DFT results

| compound | symmetry | functional | shortest U–Br distance [angstrom] | shortest K–Br distance [angstrom] |
|---|---|---|---|---|
| Br₅KU | C2/c, no. 15 | r2SCAN+U | 2.72 | 3.32 |